Calculated properties

Within PBEsol, K2SF6 (Fm-3m) is found to have an E_f of -2.2 eV atom⁻¹.

La2LuScO6 (P2_1/c) was studied in PBEsol, where its E_f equals -3.6 eV atom⁻¹.

Within PET-OMAD-S (machine-learned potential), ordered Mg0.75Cd0.25Se (P-43m) is found to have an E_f of -1.0 eV atom⁻¹.

Within rMS-RPBEl, LaZr3N4 (Cmmm) (remark: doubtful: it includes the strain energy of another functional's geometry) is found to have an E_f of -1.5 eV atom⁻¹.

Within LDA, NiCuTe (F-43m) is found to have an E_f of -0.1 eV atom⁻¹.

PdAu2Ga (Fmmm) was studied in PET-OMat-S (machine-learned potential), where its E_f equals -0.3 eV atom⁻¹.

MgAgPdAu (Pmmm) was studied in HSE06, where its E_f equals -0.5 eV atom⁻¹.

Ba4AsBr4Cl (Immm) was studied in LAK (remark: doubtful: it includes the strain energy of another functional's geometry), where its E_f equals -2.4 eV atom⁻¹.

CoNiCu (Imm2) was studied in HSE06 (remark: doubtful: it relaxed to a cell whose proportions differ from the given one's by over 8%), where its E_f equals 0.0 eV atom⁻¹.

ScBiAs2Se4Te2 (Cm) was studied in LDA (remark: doubtful: it includes the strain energy of another functional's geometry), where its E_f equals -0.5 eV atom⁻¹.

Ti4N3O (Cmmm) was studied in LDA, where its E_f equals -2.4 eV atom⁻¹.

KAgPCl6 (C2) was studied in WC (remark: doubtful: it includes the strain energy of another functional's geometry), where its E_f equals -0.8 eV atom⁻¹.